Relaxed structures from a DFT study of a Ge vacancy near the interface of SiO2 on Ge(001)

They can include metastable forms and reference structures, such as a clean host or a free molecule. Learned potentials proposed many of the starting structures, and made any amorphous part.

A periodic cell (Ge95H4O71Si30, charge +1, net moment 1 μB), relaxed in r2SCAN:
200
Lattice="11.3532 0 0 0 11.3532 0 -0.0758 -0.4005 28.642" pbc="T T T"
O 8.105 7.914 0.018
O 11.321 5.739 0.403
O 5.645 11.238 0.407
Ge 9.845 10.147 0.605
Ge 6.913 6.893 0.815
Ge 10.269 4.406 0.904
Ge 6.702 1.142 1.061
Ge 2.009 1.88 1.113
Ge 3.658 3.723 1.056
Ge 4.504 10.084 1.096
Ge 1.151 6.817 1.16
Ge 8.422 5.499 2.192
Ge 11.181 8.612 2.157
Ge 0.066 2.769 2.319
Ge 5.635 8.349 2.349
Ge 8.458 11.287 2.267
Ge 2.86 0.006 2.444
Ge 5.464 2.764 2.391
Ge 2.719 5.489 2.452
Ge 9.819 7.074 3.577
Ge 9.898 1.351 3.652
Ge 7.009 4.138 3.696
Ge 4.183 6.96 3.75
Ge 7.095 9.804 3.704
Ge 1.321 9.866 3.661
Ge 1.325 4.155 3.91
Ge 4.23 1.37 3.956
Ge 11.307 -0.068 5.116
Ge 8.458 2.737 5.104
Ge 2.723 8.388 5.13
Ge 8.485 8.398 5.138
Ge 5.605 5.566 5.19
Ge 11.23 5.66 5.151
Ge 5.667 11.205 5.192
Ge 2.789 2.845 5.383
Ge 7.079 1.301 6.546
Ge 9.842 4.181 6.529
Ge 7.057 6.995 6.536
Ge 4.183 9.787 6.533
Ge 9.9 9.833 6.512
Ge 1.343 1.312 6.595
Ge 1.344 6.977 6.616
Ge 4.187 4.349 6.832
Ge 11.265 2.752 7.948
Ge 5.584 8.343 7.939
Ge 5.644 2.716 8.014
Ge 8.436 5.56 7.976
Ge 11.284 8.413 8.015
Ge 2.772 11.213 7.964
Ge 8.465 11.211 7.991
Ge 4.134 6.719 9.078
Ge 1.399 4.188 9.258
Ge 4.199 1.271 9.376
Ge 9.89 1.294 9.357
Ge 7.079 4.108 9.412
Ge 9.851 6.974 9.4
Ge 1.37 9.808 9.4
Ge 7 9.779 9.353
Ge 2.818 8.253 10.643
Ge 5.581 5.513 10.738
Ge 11.295 -0.092 10.797
Ge 2.759 2.713 10.751
Ge 8.487 2.666 10.803
Ge -0.029 5.541 10.763
Ge 8.41 8.395 10.802
Ge 5.602 11.182 10.792
Ge 1.399 6.969 12.146
Ge 7.047 1.238 12.182
Ge 1.359 1.292 12.236
Ge 4.211 4.079 12.173
Ge 9.93 4.06 12.182
Ge 6.973 6.964 12.19
Ge 4.188 9.711 12.161
Ge 9.821 9.872 12.169
Ge 8.452 5.495 13.515
Ge 11.31 8.479 13.472
Ge 5.646 2.636 13.593
Ge 2.806 5.516 13.566
Ge 2.755 11.142 13.614
Ge 8.41 -0.128 13.699
Ge 11.305 2.68 13.708
Ge 5.568 8.356 13.682
Ge 9.927 6.974 14.769
Ge 4.18 1.235 14.999
Ge 7.095 4.056 14.964
Ge 9.85 1.265 15.149
Ge 1.347 4.212 15.051
Ge 4.131 6.933 15.088
Ge 1.344 9.746 15.083
Ge 6.971 9.778 15.121
Ge 0.372 6.173 16.198
Ge 8.698 8.443 16.238
Ge 3.045 2.979 16.279
Ge 5.5 5.292 16.315
Ge 2.233 7.845 16.343
Ge 8.801 3.064 16.421
Ge 5.537 -0.116 16.518
Ge 11.016 10.899 16.492
H 9.885 4.13 16.577
O 4.262 4.142 16.84
O 9.956 9.528 16.805
O 6.625 1.01 17.339
O 10.856 6.055 17.749
O 8.275 7.628 17.732
O 2.447 2.329 17.821
O 6.467 5.666 17.764
H 2.526 8.185 17.801
O 4.604 10.425 17.809
O 8.375 2.713 18.108
O 5.708 8.079 18.1
O -0.044 -0.026 18.19
Si 6.941 7.069 18.436
Si 7.038 1.945 18.601
O 1.251 4.498 18.713
Si 5.184 9.376 18.912
O 5.882 2.993 18.971
Si 2.227 3.28 19.112
Si 0.147 5.585 19.16
O 8.966 10.606 19.319
Si 10.57 10.738 19.518
O 3.577 3.973 19.628
O 6.436 9.987 19.701
O 7.272 1.101 19.949
O 0.827 6.87 19.875
O 11.072 9.248 19.88
O 7.283 7.011 20.035
O 4.072 8.89 19.956
Si 5.077 3.755 20.125
O 10.393 4.907 20.102
Si 7.646 10.907 20.194
O 1.641 2.415 20.342
O 5.613 5.222 20.454
O 10.879 0.383 20.749
Si 0.515 8.188 20.766
Si 6.896 5.88 21.145
O 9.559 2.625 21.201
Si 9.582 4.239 21.322
O 8.075 4.792 21.278
Si 3.417 8.411 21.347
O 1.877 8.893 21.292
O 5.109 2.976 21.544
O 3.388 6.787 21.472
O 1.696 4.561 21.826
O 7.873 10.646 21.765
Si 10.462 1.453 21.879
Si 1.638 2.913 21.89
O 11.085 7.689 22.101
Si 2.688 5.704 22.466
O 0.377 2.182 22.56
O 6.496 6.396 22.639
O 4.206 9.102 22.581
O 10.317 4.608 22.724
O 2.897 2.443 22.771
Si 4.271 3.284 22.899
Si 8.201 0.069 23.148
O 9.692 0.667 23.067
O 3.895 4.849 23.142
O 7.202 1.316 23.384
O 1.788 6.587 23.484
O 4.885 0.16 23.558
Si 0.384 7.413 23.566
Si 4.368 10.024 23.903
O 5.132 2.746 24.133
O 8.335 5.353 24.144
Si 5.824 1.293 24.221
Si 9.924 5.16 24.186
Si 7.07 6.33 24.163
O 0.641 8.845 24.261
O 10.695 6.554 24.445
O 7.983 10.379 24.361
O 7.555 7.815 24.541
O 2.923 10.197 24.592
O 5.503 9.396 24.889
Si 7.103 9.251 25.108
Si 1.655 9.518 25.306
O 10.234 4.159 25.425
O 6.136 5.75 25.38
O 6.111 1.034 25.803
O 8.306 2.474 26.086
O 0.832 10.601 26.202
O 2.241 8.353 26.271
Si 9.21 3.721 26.601
H 9.611 7.847 26.659
O 7.507 9.289 26.69
Si 6.878 2.087 26.764
Si 6.541 5.012 26.785
O 6.014 3.475 26.857
O 8.173 4.952 26.951
Si 8.638 8.507 27.555
Si 0.832 10.886 27.799
Si 2.452 8.383 27.863
O 9.947 3.27 27.963
O 1.707 0.862 28.092
O 5.941 5.803 28.081
O 7.197 1.503 28.226
H 3.943 3.676 28.265
O 3.947 8.844 28.253
O 2.08 6.936 28.444
O 10.76 -0.279 28.543
O 1.46 9.533 28.494

A periodic cell (Ge95H4O71Si30, charge +2), relaxed in r2SCAN:
200
Lattice="11.3532 0 0 0 11.3532 0 -0.0758 -0.4005 28.642" pbc="T T T"
O 8.082 7.915 0.045
O 11.294 5.714 0.418
O 5.608 11.219 0.399
Ge 9.833 10.124 0.59
Ge 6.888 6.867 0.8
Ge 10.237 4.378 0.889
Ge 6.678 1.12 1.043
Ge 3.655 3.707 1.043
Ge 1.994 1.862 1.088
Ge 4.479 10.041 1.056
Ge 1.12 6.801 1.157
Ge 8.389 5.476 2.203
Ge 11.142 8.596 2.181
Ge 0.038 2.737 2.321
Ge 8.437 11.259 2.263
Ge 5.45 2.739 2.398
Ge 2.696 5.455 2.448
Ge 5.616 8.318 2.358
Ge 2.817 11.304 2.407
Ge 9.801 7.019 3.592
Ge 9.87 1.329 3.656
Ge 6.987 4.124 3.722
Ge 4.145 6.939 3.735
Ge 1.297 9.849 3.671
Ge 7.073 9.783 3.702
Ge 4.184 1.298 3.898
Ge 1.294 4.123 3.897
Ge 8.468 2.731 5.146
Ge 2.708 8.384 5.131
Ge 8.452 8.366 5.148
Ge 11.275 -0.061 5.154
Ge 5.543 5.531 5.211
Ge 11.19 5.619 5.171
Ge 5.646 11.188 5.186
Ge 2.736 2.71 5.314
Ge 7.014 6.956 6.54
Ge 4.16 9.782 6.529
Ge 9.863 9.828 6.521
Ge 7.046 1.302 6.55
Ge 9.915 4.104 6.625
Ge 1.314 6.973 6.597
Ge 1.277 1.336 6.671
Ge 4.058 4.193 6.734
Ge 5.617 2.731 7.99
Ge 8.44 5.543 7.973
Ge 5.588 8.371 7.953
Ge 11.27 8.441 7.977
Ge 2.744 11.198 7.966
Ge 8.447 11.226 7.972
Ge 0.102 2.887 8.249
Ge 2.505 5.532 8.277
Ge 4.208 1.247 9.345
Ge 9.894 1.327 9.282
Ge 7.021 9.781 9.336
Ge 7.049 4.132 9.403
Ge 4.174 6.97 9.35
Ge 9.879 6.968 9.364
Ge 1.349 9.817 9.418
Ge 0.134 5.516 10.6
Ge 11.247 -0.079 10.779
Ge 8.498 2.676 10.78
Ge 5.61 5.568 10.792
Ge 2.831 8.418 10.8
Ge 8.433 8.392 10.816
Ge 5.638 11.185 10.829
Ge 2.836 2.571 10.871
Ge 10.019 4.084 12.086
Ge 1.42 6.97 12.136
Ge 7.074 1.262 12.182
Ge 4.206 4.122 12.18
Ge 7.018 6.973 12.228
Ge 9.82 9.879 12.177
Ge 1.321 1.26 12.264
Ge 4.214 9.798 12.254
Ge 8.53 5.506 13.49
Ge 11.297 8.467 13.478
Ge 5.658 2.627 13.603
Ge 2.812 5.545 13.593
Ge 2.776 -0.173 13.687
Ge 8.424 -0.114 13.72
Ge 11.31 2.708 13.709
Ge 5.596 8.375 13.715
Ge 9.945 6.974 14.799
Ge 7.128 4.072 14.936
Ge 4.192 1.267 15.042
Ge 1.363 4.224 15.065
Ge 4.153 6.957 15.112
Ge 1.348 9.736 15.091
Ge 6.991 9.794 15.141
Ge 9.862 1.291 15.157
Ge 0.389 6.178 16.222
Ge 3.074 3.015 16.309
Ge 5.542 5.314 16.31
Ge 8.712 8.456 16.262
Ge 8.802 3.075 16.439
Ge 2.249 7.852 16.373
Ge 5.548 -0.12 16.541
Ge 11.032 10.921 16.506
H 9.87 4.155 16.601
O 4.303 4.173 16.849
O 9.971 9.549 16.795
O 6.628 1.012 17.35
O 6.541 5.673 17.736
O 2.465 2.34 17.83
O 10.849 6.048 17.754
O 8.302 7.673 17.769
H 2.546 8.212 17.824
O 4.607 10.403 17.808
O 8.358 2.729 18.118
O 5.72 8.06 18.113
O -0.041 -0.006 18.201
Si 6.972 7.073 18.451
Si 7.028 1.949 18.618
O 1.23 4.481 18.716
Si 5.19 9.359 18.92
O 5.86 2.985 18.979
Si 2.218 3.278 19.129
Si 0.134 5.575 19.17
O 8.969 10.613 19.318
Si 10.573 10.737 19.525
O 3.562 3.983 19.64
O 6.441 9.984 19.697
O 0.824 6.859 19.874
O 11.079 9.24 19.852
O 7.269 1.099 19.959
O 7.311 7.002 20.047
O 4.073 8.873 19.958
Si 5.065 3.767 20.128
O 10.37 4.905 20.102
Si 7.65 10.904 20.198
O 1.635 2.402 20.351
O 5.612 5.238 20.418
O 10.885 0.361 20.77
Si 0.509 8.183 20.757
Si 6.894 5.866 21.141
O 9.565 2.607 21.196
Si 9.568 4.22 21.321
O 8.055 4.758 21.277
Si 3.408 8.398 21.348
O 1.87 8.885 21.285
O 3.376 6.775 21.475
O 5.111 3.007 21.555
O 1.684 4.55 21.831
O 7.877 10.635 21.766
Si 10.462 1.44 21.892
Si 1.633 2.902 21.9
O 11.065 7.688 22.085
Si 2.671 5.698 22.472
O 0.375 2.17 22.573
O 6.48 6.374 22.633
O 4.195 9.092 22.581
O 10.3 4.595 22.722
O 2.899 2.437 22.771
Si 4.264 3.29 22.91
O 9.683 0.662 23.079
Si 8.194 0.056 23.152
O 3.874 4.849 23.163
O 7.187 1.297 23.383
O 1.762 6.585 23.478
O 4.86 0.154 23.556
Si 0.358 7.409 23.551
Si 4.351 10.015 23.901
O 5.128 2.74 24.138
O 8.315 5.335 24.146
Si 5.807 1.281 24.215
Si 9.906 5.153 24.179
Si 7.051 6.312 24.157
O 0.612 8.843 24.243
O 10.667 6.553 24.432
O 7.974 10.363 24.363
O 7.531 7.798 24.536
O 2.906 10.181 24.594
O 5.487 9.391 24.889
Si 7.086 9.236 25.101
Si 1.63 9.502 25.29
O 10.219 4.157 25.424
O 6.115 5.73 25.374
O 6.092 1.016 25.799
O 8.286 2.464 26.076
O 0.806 10.582 26.194
O 2.204 8.327 26.254
Si 9.19 3.711 26.587
H 9.58 7.792 26.665
O 7.488 9.261 26.688
Si 6.861 2.069 26.754
Si 6.521 4.993 26.774
O 5.996 3.456 26.864
O 8.152 4.937 26.954
Si 8.615 8.476 27.548
Si 2.428 8.355 27.84
Si 0.818 10.867 27.785
O 9.928 3.25 27.95
O 1.687 0.853 28.072
O 5.917 5.789 28.07
O 7.184 1.476 28.215
O 3.937 8.783 28.226
H 3.943 3.664 28.254
O 2.036 6.917 28.437
O 1.463 9.522 28.482
O 10.756 -0.3 28.553

A periodic cell (Ge95H4O71Si30, charge +2), relaxed in r2SCAN:
200
Lattice="11.3532 0 0 0 11.3532 0 -0.0758 -0.4005 28.642" pbc="T T T"
O 8.066 7.936 0.042
O 11.319 5.744 0.424
O 5.623 11.229 0.399
Ge 9.843 10.13 0.604
Ge 6.896 6.869 0.801
Ge 10.269 4.402 0.886
Ge 6.694 1.127 1.043
Ge 3.65 3.712 1.042
Ge 4.492 10.049 1.049
Ge 2.001 1.858 1.092
Ge 1.144 6.827 1.178
Ge 8.416 5.491 2.202
Ge 11.16 8.619 2.198
Ge 0.052 2.746 2.324
Ge 8.447 11.267 2.27
Ge 5.453 2.745 2.387
Ge 5.619 8.326 2.351
Ge 2.83 11.301 2.402
Ge 2.706 5.463 2.455
Ge 9.822 7.04 3.598
Ge 9.88 1.343 3.659
Ge 7.009 4.13 3.681
Ge 4.162 6.942 3.739
Ge 7.081 9.783 3.7
Ge 1.315 9.867 3.719
Ge 4.194 1.293 3.892
Ge 1.304 4.13 3.901
Ge 8.465 2.732 5.129
Ge 2.717 8.37 5.149
Ge 11.291 -0.021 5.191
Ge 5.589 5.542 5.171
Ge 11.215 5.64 5.173
Ge 8.465 8.381 5.151
Ge 5.654 11.189 5.183
Ge 2.759 2.719 5.306
Ge 7.073 1.287 6.544
Ge 7.005 6.983 6.528
Ge 4.153 9.799 6.532
Ge 9.896 9.817 6.534
Ge 9.837 4.184 6.573
Ge 1.273 1.439 6.74
Ge 4.177 4.162 6.653
Ge 1.383 6.897 6.654
Ge 5.651 2.705 7.973
Ge 8.391 5.573 7.97
Ge 5.58 8.384 7.951
Ge 11.297 8.393 7.989
Ge 2.736 11.225 7.981
Ge 8.471 11.216 7.97
Ge 2.668 5.363 8.242
Ge 11.286 3.02 8.257
Ge 4.215 1.264 9.344
Ge 9.87 1.334 9.322
Ge 4.187 6.942 9.332
Ge 7.019 9.789 9.334
Ge 7.039 4.126 9.408
Ge 9.854 6.949 9.365
Ge 1.345 9.812 9.412
Ge 11.313 5.332 10.581
Ge 11.257 -0.069 10.783
Ge 2.866 2.688 10.808
Ge 8.438 2.653 10.803
Ge 5.618 5.565 10.8
Ge 2.802 8.36 10.776
Ge 8.422 8.39 10.812
Ge 5.607 11.167 10.824
Ge 1.376 6.848 12.042
Ge 7.04 1.224 12.194
Ge 1.337 1.324 12.208
Ge 9.91 4.04 12.16
Ge 4.245 4.113 12.208
Ge 7.007 6.979 12.234
Ge 4.173 9.768 12.235
Ge 9.822 9.869 12.165
Ge 11.286 8.401 13.417
Ge 8.476 5.499 13.533
Ge 2.747 -0.164 13.643
Ge 5.653 2.605 13.631
Ge 2.795 5.517 13.577
Ge 8.416 -0.136 13.72
Ge 11.291 2.691 13.709
Ge 5.572 8.371 13.71
Ge 9.933 6.961 14.795
Ge 4.163 1.245 15.038
Ge 7.108 4.047 14.973
Ge 1.321 9.708 15.027
Ge 1.341 4.214 15.06
Ge 4.129 6.941 15.096
Ge 6.972 9.784 15.14
Ge 9.855 1.267 15.156
Ge 0.382 6.178 16.219
Ge 3.037 2.99 16.308
Ge 5.507 5.29 16.319
Ge 2.238 7.86 16.349
Ge 8.692 8.44 16.253
Ge 5.531 -0.122 16.542
Ge 8.807 3.058 16.452
Ge 11.018 10.884 16.485
H 9.884 4.128 16.613
O 4.261 4.154 16.842
O 9.937 9.536 16.81
O 6.6 1.032 17.338
O 8.272 7.631 17.745
O 2.443 2.328 17.838
O 6.487 5.654 17.757
O 10.848 6.048 17.753
H 2.527 8.251 17.793
O 4.601 10.407 17.817
O 8.367 2.701 18.128
O 5.694 8.049 18.102
O -0.015 -0.042 18.174
Si 6.941 7.057 18.446
Si 7.018 1.946 18.618
O 1.219 4.473 18.726
Si 5.191 9.354 18.918
O 5.873 3.004 18.983
Si 2.219 3.278 19.133
Si 0.132 5.578 19.171
O 8.982 10.642 19.303
Si 10.587 10.742 19.51
O 3.566 4 19.61
O 6.471 9.958 19.663
O 0.825 6.865 19.866
O 11.068 9.244 19.866
O 7.24 1.085 19.954
O 7.289 6.998 20.041
O 4.088 8.886 19.976
Si 5.057 3.768 20.13
O 10.364 4.916 20.105
Si 7.655 10.897 20.182
O 1.669 2.402 20.37
O 5.6 5.232 20.457
O 10.905 0.388 20.736
Si 0.512 8.185 20.756
O 9.559 2.615 21.193
Si 6.889 5.872 21.153
Si 9.566 4.229 21.324
O 8.055 4.769 21.286
O 1.874 8.891 21.279
Si 3.411 8.406 21.357
O 5.071 2.983 21.544
O 3.38 6.783 21.481
O 1.696 4.555 21.835
O 7.878 10.621 21.75
Si 10.466 1.445 21.872
Si 1.639 2.908 21.916
O 11.077 7.683 22.086
Si 2.682 5.703 22.478
O 0.369 2.18 22.568
O 6.491 6.395 22.644
O 4.187 9.096 22.598
O 10.305 4.602 22.722
O 2.886 2.447 22.819
Si 4.262 3.288 22.918
O 9.693 0.647 23.048
Si 8.202 0.046 23.133
O 3.889 4.854 23.163
O 7.199 1.291 23.366
O 1.773 6.587 23.487
O 4.867 0.16 23.56
Si 0.37 7.413 23.554
Si 4.357 10.023 23.914
O 5.152 2.746 24.131
Si 5.826 1.284 24.209
Si 9.914 5.162 24.18
O 8.323 5.341 24.151
Si 7.058 6.318 24.169
O 0.627 8.852 24.236
O 7.986 10.358 24.347
O 10.675 6.562 24.434
O 7.54 7.798 24.565
O 2.918 10.19 24.619
O 5.499 9.399 24.895
Si 7.098 9.246 25.107
Si 1.634 9.507 25.297
O 10.233 4.167 25.424
O 6.121 5.726 25.38
O 6.12 1.019 25.791
O 8.309 2.47 26.079
O 0.804 10.585 26.198
O 2.194 8.325 26.26
Si 9.206 3.722 26.589
H 9.585 7.803 26.675
O 7.509 9.295 26.691
Si 6.884 2.068 26.753
Si 6.531 4.99 26.779
O 6.013 3.451 26.868
O 8.163 4.942 26.957
Si 8.623 8.494 27.555
Si 2.437 8.369 27.844
Si 0.82 10.874 27.789
O 9.952 3.272 27.952
O 1.688 0.859 28.072
O 5.925 5.78 28.077
O 7.21 1.472 28.213
O 3.947 8.818 28.205
H 3.932 3.673 28.253
O 2.075 6.934 28.464
O 1.465 9.529 28.486
O 10.759 -0.292 28.559

A periodic cell (Ge95H4O71Si30, charge +2), relaxed in r2SCAN:
200
Lattice="11.3532 0 0 0 11.3532 0 -0.0758 -0.4005 28.642" pbc="T T T"
O 8.114 7.882 0.061
O 11.287 5.729 0.416
O 5.612 11.207 0.395
Ge 9.809 10.133 0.592
Ge 6.878 6.866 0.796
Ge 10.24 4.379 0.878
Ge 6.626 1.126 1.087
Ge 1.976 1.85 1.094
Ge 3.63 3.691 1.076
Ge 4.465 10.043 1.052
Ge 1.109 6.797 1.195
Ge 8.382 5.447 2.154
Ge 11.131 8.61 2.175
Ge 0.019 2.732 2.298
Ge 5.596 8.318 2.322
Ge 8.409 11.27 2.255
Ge 2.806 11.299 2.393
Ge 5.365 2.694 2.479
Ge 2.674 5.44 2.472
Ge 9.747 7.032 3.549
Ge 9.873 1.306 3.653
Ge 6.986 4.116 3.676
Ge 4.146 6.938 3.724
Ge 7.042 9.782 3.685
Ge 1.294 9.863 3.68
Ge 1.267 4.089 3.907
Ge 4.077 1.259 3.996
Ge 8.438 2.68 5.114
Ge 5.582 5.517 5.137
Ge 11.216 5.664 5.106
Ge 2.714 8.401 5.098
Ge 8.419 8.357 5.118
Ge 5.625 11.175 5.192
Ge 11.248 11.269 5.173
Ge 2.575 2.677 5.434
Ge 9.713 4.308 6.431
Ge 6.983 6.969 6.512
Ge 4.139 9.787 6.538
Ge 9.848 9.764 6.508
Ge 7.058 1.247 6.566
Ge 4.163 4.133 6.596
Ge 1.347 6.986 6.56
Ge 1.031 1.314 6.897
Ge 5.616 2.684 7.98
Ge 2.741 5.539 8.03
Ge 8.412 5.586 8.024
Ge 5.585 8.381 7.968
Ge 11.286 8.4 7.987
Ge 2.727 11.211 8.008
Ge 8.5 11.197 7.986
Ge 10.197 1.293 9.012
Ge 1.177 3.97 9.1
Ge 4.186 1.27 9.392
Ge 7.06 4.083 9.385
Ge 4.223 6.939 9.371
Ge 9.889 6.973 9.415
Ge 1.387 9.76 9.427
Ge 7.026 9.788 9.353
Ge 8.669 2.645 10.614
Ge 2.711 2.748 10.719
Ge 0.022 5.492 10.726
Ge 5.633 -0.152 10.807
Ge 11.324 -0.082 10.754
Ge 5.637 5.514 10.807
Ge 2.844 8.365 10.807
Ge 8.438 8.396 10.814
Ge 7.166 1.26 12.086
Ge 9.954 4.08 12.139
Ge 1.41 6.955 12.144
Ge 9.838 9.901 12.144
Ge 1.388 1.297 12.215
Ge 4.209 4.073 12.162
Ge 7.019 6.965 12.222
Ge 4.213 9.796 12.243
Ge 5.718 2.64 13.549
Ge 8.486 5.482 13.53
Ge -0.017 8.496 13.487
Ge 2.828 5.525 13.586
Ge 2.771 -0.147 13.67
Ge 8.45 -0.107 13.708
Ge -0.035 2.688 13.688
Ge 5.601 8.373 13.7
Ge 9.956 6.978 14.761
Ge 4.245 1.27 15
Ge 7.12 4.05 14.972
Ge 1.361 4.213 15.037
Ge 4.157 6.954 15.092
Ge 1.37 9.765 15.103
Ge 6.999 9.801 15.116
Ge 9.879 1.296 15.153
Ge 0.401 6.183 16.21
Ge 3.088 3.01 16.292
Ge 5.528 5.306 16.321
Ge 8.726 8.452 16.252
Ge 2.265 7.865 16.364
Ge 5.56 -0.115 16.547
Ge 8.821 3.075 16.46
Ge 11.037 10.933 16.533
H 9.896 4.146 16.621
O 9.972 9.557 16.784
O 4.261 4.203 16.875
O 6.661 1.001 17.353
O 6.526 5.688 17.738
O 10.861 6.05 17.739
O 2.456 2.331 17.802
O 8.308 7.666 17.754
H 2.567 8.196 17.822
O 4.614 10.425 17.819
O 8.387 2.714 18.138
O 5.734 8.093 18.1
O 11.281 -0.001 18.233
Si 6.97 7.088 18.441
Si 7.048 1.939 18.626
O 1.274 4.508 18.685
Si 5.182 9.369 18.931
O 5.877 2.979 18.965
Si 2.212 3.265 19.107
Si 0.151 5.57 19.154
O 8.944 10.582 19.346
Si 10.547 10.723 19.552
O 3.566 3.908 19.669
O 6.409 9.991 19.746
O 0.821 6.856 19.869
O 4.055 8.856 19.944
O 11.068 9.228 19.86
O 7.271 1.096 19.973
O 7.299 7.016 20.036
Si 5.084 3.746 20.13
O 10.393 4.872 20.074
Si 7.633 10.9 20.232
O 1.562 2.409 20.307
O 5.607 5.232 20.392
O 10.852 0.336 20.806
Si 0.501 8.172 20.763
Si 6.887 5.865 21.118
O 9.553 2.6 21.191
O 8.062 4.769 21.234
Si 9.569 4.214 21.295
Si 3.4 8.386 21.344
O 1.862 8.875 21.291
O 3.366 6.762 21.468
O 5.171 3.008 21.567
O 1.669 4.543 21.811
O 7.865 10.649 21.801
Si 10.443 1.44 21.908
Si 1.614 2.895 21.862
O 11.057 7.666 22.086
Si 2.66 5.682 22.461
O 0.371 2.167 22.567
O 6.472 6.368 22.609
O 4.193 9.079 22.572
O 2.909 2.411 22.678
O 10.294 4.591 22.698
Si 4.263 3.268 22.888
O 9.658 0.693 23.111
O 3.861 4.824 23.143
Si 8.176 0.069 23.19
O 7.153 1.294 23.431
O 1.754 6.565 23.474
O 4.838 0.125 23.594
Si 0.347 7.382 23.554
Si 4.346 9.976 23.913
O 5.07 2.713 24.149
O 8.299 5.314 24.116
Si 7.053 6.315 24.13
Si 9.889 5.126 24.162
O 0.594 8.816 24.25
Si 5.768 1.265 24.256
O 10.658 6.519 24.432
O 7.972 10.368 24.398
O 7.564 7.796 24.491
O 2.906 10.11 24.618
O 5.495 9.345 24.881
Si 7.094 9.21 25.098
Si 1.61 9.462 25.307
O 10.183 4.112 25.395
O 6.11 5.762 25.353
O 6.043 1.021 25.845
O 8.246 2.442 26.117
O 0.8 10.564 26.196
O 2.144 8.279 26.284
Si 9.165 3.696 26.582
H 9.604 7.784 26.677
O 7.48 9.203 26.688
Si 6.806 2.093 26.788
O 5.956 3.491 26.831
Si 6.506 5.017 26.753
O 8.137 4.936 26.931
Si 8.623 8.451 27.557
Si 0.797 10.859 27.787
O 9.93 3.26 27.936
Si 2.403 8.351 27.865
O 5.913 5.821 28.047
O 1.672 0.839 28.075
O 3.907 8.833 28.2
O 7.085 1.569 28.285
H 3.987 3.655 28.309
O 10.727 -0.295 28.538
O 2.075 6.92 28.512
O 1.419 9.508 28.498
